Relaxed structures from a DFT study of these cases, among others:
- the reaction 1/2 F2(g) → F(surface) on initially bare Si(111), with adatoms and rest atoms (2×2), after adsorbing 1.3 F per nm²
- the reaction F(g) → F(surface) on initially bare Si(111), with adatoms and rest atoms (2×2), after adsorbing 1.3 F per nm²
- the reaction HF(g) → F(surface) + 1/2 H2(g) on initially bare Si(111), with adatoms and rest atoms (2×2), after adsorbing 1.3 F per nm²
- the removal of one surface atom as SiF(g) on initially bare Si(111), with adatoms and rest atoms (2×2), after adsorbing 1.3 F per nm²
- the removal of one surface atom as SiF2(g) on initially bare Si(111), with adatoms and rest atoms (2×2), after adsorbing 1.3 F per nm²
- the removal of one surface atom as Si(g) on bare Si(111), with adatoms and rest atoms (2×2)
- the reaction 1/2 F2(g) → F(surface) on initially bare Si(111), with adatoms and rest atoms (2×2), after adsorbing 2.6 F per nm²
- the reaction F(g) → F(surface) on initially bare Si(111), with adatoms and rest atoms (2×2), after adsorbing 2.6 F per nm²

They can include metastable forms and reference structures, such as a clean host or a free molecule. Learned potentials proposed many of the starting structures, and made any amorphous part.

The surface at one coverage (F30H12Si75), relaxed in r2SCAN+rVV10 with the first 36 atoms held:
117
Lattice="13.3149 0 0 -6.6574 11.531 0 0 0 29" pbc="T T F"
H 2.221 0.004 2
H 8.894 0.004 2.002
H 5.542 1.939 2.002
H 12.199 1.91 2.002
H 2.236 3.848 2.002
H 8.879 3.847 2
H -1.115 5.782 2.002
H 5.541 5.754 2.002
H -4.421 7.691 2.002
H 2.221 7.691 2
H -1.116 9.598 2.002
H 5.543 9.626 2.002
Si 2.219 0 3.497
Si 8.877 0 3.497
Si -1.11 1.922 3.497
Si 5.548 1.922 3.497
Si 2.219 3.844 3.497
Si 8.877 3.844 3.497
Si -1.11 5.766 3.497
Si 5.548 5.766 3.497
Si -4.438 7.687 3.497
Si 2.219 7.687 3.497
Si -1.11 9.609 3.497
Si 5.548 9.609 3.497
Si 0 0 4.282
Si 6.657 0 4.282
Si 3.329 1.922 4.282
Si 9.986 1.922 4.282
Si 0 3.844 4.282
Si 6.657 3.844 4.282
Si -3.329 5.766 4.282
Si 3.329 5.766 4.282
Si 0 7.687 4.282
Si 6.657 7.687 4.282
Si -3.329 9.609 4.282
Si 3.329 9.609 4.282
Si 0.016 0.019 6.6
Si 6.654 0.016 6.583
Si 3.389 1.929 6.614
Si -0.025 3.821 6.624
Si 6.653 3.904 6.607
Si 0.004 7.741 6.608
Si 6.624 7.678 6.588
Si 3.389 9.616 6.616
Si 9.939 1.906 6.7
Si -3.286 5.774 6.652
Si 3.226 5.76 6.742
Si -3.386 9.615 6.678
Si 11.143 0.005 7.434
Si 1.18 1.911 7.385
Si 7.672 1.95 7.418
Si 4.451 3.858 7.446
Si 7.796 5.821 7.41
Si -2.203 7.736 7.41
Si 4.43 7.67 7.432
Si 7.669 9.595 7.421
Si 1.174 9.675 7.367
Si -2.198 11.515 7.398
Si 11.076 3.803 7.471
Si 0.927 5.78 7.516
Si 6.65 1.922 9.558
F 1.69 7.72 9.6
Si 6.683 9.522 9.587
Si 5.066 0.153 9.659
Si 1.459 2.126 9.723
Si -1.586 3.864 9.744
Si -0.198 5.774 9.662
Si -1.836 7.568 9.721
Si 4.904 7.916 9.731
Si 1.41 9.345 9.691
Si 5.072 11.275 9.712
Si 4.913 3.566 9.752
Si 7.823 5.723 9.774
F 1.646 3.759 9.852
F 8.331 4.189 9.996
Si -0.797 9.591 10.537
Si 3.607 1.726 10.638
Si -0.711 1.793 10.569
Si 5.587 5.753 10.586
F 9.624 1.78 10.666
Si 3.56 9.708 10.676
F 10.663 4.312 10.872
Si -3.899 7.136 10.875
F -3.935 10.41 11.002
Si -4.991 9.212 11.211
Si 8.159 1.665 11.282
F 2.638 5.784 11.36
Si 1.08 5.989 11.583
F 8.097 0.165 11.81
F 0.937 7.45 12.187
F 8.062 2.6 12.528
F 0.636 4.978 12.696
F 7.801 9.372 12.69
Si -1.091 9.9 12.83
Si 12.23 1.755 12.876
Si 3.377 1.9 12.948
Si 5.703 5.782 12.914
Si -3.331 6.338 13.01
Si 3.657 9.491 13.002
F 10.836 1.04 13.117
F -1.764 6.551 13.139
F -1.088 11.467 13.075
F 2.199 2.915 13.215
F -2.524 9.361 13.231
F 9.685 4.822 13.276
F 6.849 4.828 13.413
F 6.117 7.237 13.361
F 3.454 7.968 13.364
F 5.1 9.914 13.466
F 0.022 0.905 13.6
F 4.676 2.492 13.612
F -1.178 3.162 13.559
F 4.378 5.359 13.641
F 2.985 0.554 13.655
F -0.062 9.287 13.836
F 2.607 10.302 13.835
F -4.043 7.147 14.151
